Q: What does r2SCAN+rVV10 give for KAgHfTe3 [P21/m]?
A: The EFG tensor eigenvalue V_zz for Hf is -10.1 ×10²¹ V/m², the η_Q(Hf) is 0.21, the Hf quadrupolar coupling magnitude is 822 MHz and the max. NQR freq. (Hf) is 175 MHz.

Task: estimate the r2SCAN+rVV10 result for BaScAs [P4/nmm].
Answer: occupation n_5p per Ba atom 6.0, centre of gravity of the occupied Ba 5p states with respect to the Fermi energy -14.46 eV, occupation n_3d per Sc atom 2.0, centre of gravity of the occupied Sc 3d states with respect to the Fermi energy -1.79 eV, occupation n_4s per As atom 1.7 and centre of gravity of the occupied As 4s states with respect to the Fermi energy -10.96 eV

Q: What does r²SCAN give for Ba2SrAu2 [P4/mbm]?
A: The C11 is 36.9 GPa, the C12 is 19.7 GPa, the C13 is 22.8 GPa, the C33 is 43.0 GPa, the C44 is 14.2 GPa and the C66 is 11.6 GPa.

Task: estimate the r²SCAN result for In2Si2O7 [C2/m].
Answer: C44 95.6 GPa, C55 79.1 GPa, C66 52.9 GPa, C15 5.7 GPa, C25 30.0 GPa and C35 12.5 GPa

Task: estimate the r2SCAN+rVV10 result for K2LiScP2 [Ibam].
Answer: V/N 25 Å³/atom

Task: estimate the r²SCAN result for Y5Ir4Si10 [P4/mbm].
Answer: DOS at E_F 0.36 per eV per atom

Task: estimate the r²SCAN result for YHfGa3 [Cmcm].
Answer: theoretical E_g (with SOC) 0.00 eV

Task: estimate the r2SCAN+rVV10 result for C8H7N5O2 [P-1].
Answer: mean Bader charge on carbon atoms 0.20 e, mean Bader charge on hydrogen atoms 0.11 e, mean Bader charge on oxygen atoms -0.50 e and mean Bader charge on nitrogen atoms -0.27 e

Task: estimate the r²SCAN result for Na4GaNp3S8 [R-3m].
Answer: μ_Ga 0.04 Bohr magnetons and μ_Np 3.52 Bohr magnetons

Q: What does r2SCAN+U give for FePa(PO4)2 [P-1]?
A: The occupation n_3d per Fe atom is 6.1, the normalized first moment of the occupied Fe 3d projected density of states about the VBM is -4.22 eV, the occupation n_6d per Pa atom is 1.3, the normalized first moment of the occupied Pa 6d projected density of states about the VBM is -6.27 eV, the occupation n_5f per Pa atom is 1.7 and the normalized first moment of the occupied Pa 5f projected density of states about the VBM is -1.71 eV.

Task: estimate the r²SCAN result for Zr2ON2 [I4/mmm].
Answer: m_e* in the ab plane 0.27 m_e

Task: estimate the r²SCAN result for YPtAg [P-1].
Answer: intraband plasma frequency 3.61 eV, rms band velocity at the Fermi level 4.92 ×10⁵ m/s, ρ_0 × λ 20.1 ×10⁻¹⁶ Ω m², minimum plasma frequency 3.29 eV, maximum plasma frequency 3.97 eV and ρ_0λ along the best axis 17.4 ×10⁻¹⁶ Ω m²

Q: What does HSE06 give for NH4BePO4 [Pna21]?
A: The theoretical minimum direct energy gap is 7.13 eV and the theoretical E_g (with SOC) is 7.13 eV.

Q: What does r²SCAN give for Th2Se5 [Pbcn]?
A: The energy above the ground-state hull is 0.0 meV per atom, the E_coh per atom is 5.28 eV atom⁻¹, the ρ is 8.24 g/cm3 and the energy of formation including the spin-orbit interaction is -1.771 eV atom⁻¹.
As measured, Th2Se5 (tetragonal, P42/nmc) has a density of 8.21 g/cm³ (directly measured, not X-ray).

Task: estimate the r2SCAN shifted to the HSE06 gap result for Mn3FeS4 [P-43m].
Answer: 589 nm absorption coefficient due to k-conserving transitions 0.00 per μm and ideal solar conversion efficiency of a 0.5 micron thick PV cell without phonon-assisted absorption 8.1 %

Task: estimate the r²SCAN result for BaMgBe2Cl8 [R-3].
Answer: shortest Be–Cl bond length 2.02 Å, shortest Mg–Cl bond length 2.52 Å and shortest Ba–Cl bond length 3.44 Å

Q: What does r²SCAN give for Ti5NbSn3 [P63/mcm]?
A: The occupation n_3d per Ti atom is 3.0, the centre of gravity of the occupied Ti 3d states with respect to the Fermi energy is -1.60 eV, the occupation n_4d per Nb atom is 4.4, the centre of gravity of the occupied Nb 4d states with respect to the Fermi energy is -2.08 eV, the occupation n_5s per Sn atom is 1.3 and the centre of gravity of the occupied Sn 5s states with respect to the Fermi energy is -8.50 eV.

Q: What does r2SCAN+rVV10 give for BaZnBiAs [I4/mmm]?
A: The EFG tensor eigenvalue V_zz for Ba is 1.00 ×10²¹ V/m², the η_Q(Ba) is 0.00, the Ba quadrupolar coupling magnitude is 5.70 MHz, the max. NQR freq. (Ba) is 2.85 MHz, the EFG tensor eigenvalue V_zz for Zn is 0.70 ×10²¹ V/m² and the η_Q(Zn) is 0.00.

Q: What does r2SCAN+U give for Mn9Al2Si8O24(OH)8 [P-1]?
A: The average Bader volume of Mn is 10.7 Å3, the average Bader volume of Al is 3.2 Å3, the average Bader volume of H is 1.9 Å3, the average Bader volume of Si is 2.8 Å3 and the average Bader volume of O is 14.8 Å3.

Q: What does r2SCAN+rVV10 give for La5Sb2AsN [P4/mmm]?
A: The La 5d PDOS at E_F (states/eV/La atom) is 1.07, the La 4f PDOS at E_F (states/eV/La atom) is 0.096, the Sb 5s PDOS at E_F (states/eV/Sb atom) is 0.005, the Sb 5p PDOS at E_F (states/eV/Sb atom) is 0.061, the As 4s PDOS at E_F (states/eV/As atom) is 0.001 and the As 4p PDOS at E_F (states/eV/As atom) is 0.060.

Q: What does r²SCAN give for Ta5NbW6 [Immm]?
A: The Im ε_inter at ħω = 3 eV is 18 and the Im ε_inter at ħω = 5 eV is 22.

Task: estimate the r²SCAN result for Nb2Cr2C3 [C2/m].
Answer: mean Bader charge on niobium atoms 1.58 e, mean Bader charge on chromium atoms 1.02 e and mean Bader charge on carbon atoms -1.73 e

Q: What does r²SCAN give for CuCdGaS3 [Cm]?
A: The b-axis electron effective mass is 0.14 m_e, the effective mass of electrons at an angle of 31° to the crystallographic a axis is 0.16 m_e and the m_e* (31° from c*) is 0.17 m_e.

Task: estimate the r2SCAN+rVV10 result for La6Se5 [C2/m].
Answer: spectral reflectance R(λ) at 450 nm 26 %, spectral reflectance R(λ) at 550 nm 33 %, spectral reflectance R(λ) at 633 nm 44 % and spectral reflectance R(λ) at 650 nm 48 %

Q: What does r2SCAN+rVV10 give for CsPbAcSe3 [P21/m]?
A: The EFG tensor eigenvalue V_zz for Cs is -5.44 ×10²¹ V/m², the η_Q(Cs) is 0.16, the Cs quadrupolar coupling magnitude is 0.451 MHz, the max. NQR freq. (Cs) is 0.096 MHz, the EFG tensor eigenvalue V_zz for Pb is -16.4 ×10²¹ V/m² and the η_Q(Pb) is 0.10.

Q: What does r²SCAN give for CaNiGeSi [Cmcm]?
A: The occupation n_3p per Si atom is 3.2 and the centre of gravity of the occupied Si 3p states with respect to the Fermi energy is -3.60 eV.

Task: estimate the r²SCAN result for MgSO3 [Pnma].
Answer: average Bader volume of Mg 5.1 Å3, average Bader volume of S 11.6 Å3 and average Bader volume of O 15.7 Å3

Task: estimate the r2SCAN+rVV10 result for C9H6BrClS [P21/c].
Answer: splitting of the top two valence bands 0.00 eV

Q: What does r2SCAN+rVV10 give for Tl2Zr2S5 [C2/c]?
A: The EFG tensor eigenvalue V_zz for Tl is -7.76 ×10²¹ V/m², the η_Q(Tl) is 0.56, the EFG tensor eigenvalue V_zz for Zr is 6.66 ×10²¹ V/m², the η_Q(Zr) is 0.48, the Zr quadrupolar coupling magnitude is 28.3 MHz and the max. NQR freq. (Zr) is 8.16 MHz.

Task: estimate the r²SCAN result for SrCdSbH [P3m1].
Answer: theoretical minimum direct band gap with spin-orbit coupling 1.47 eV

Q: What does r2SCAN+U give for Ni2O(BO3) [Pnma]?
A: The G-modulus is 75.4 GPa, the elastic modulus is 197 GPa, the ν is 0.31, the ρ is 5.01 g/cm3, the bulk modulus of elasticity is 168 GPa and the universal anisotropy factor A_U is 0.97.

Task: estimate the r2SCAN+U result for BiCrGeO5 [P-1].
Answer: V/N 12 Å³/atom